Computed values

Sc$_{2}$HfZnN (P4/mmm)
functional: DFT (LDA)
remark: doubtful: it includes the strain energy of another functional's geometry
E$_{f}$: -1.1 eV atom⁻¹

ilmenite-type zinc metastannate (R$\bar{3}$)
functional: GAM
E$_{f}$: -1.4 eV atom⁻¹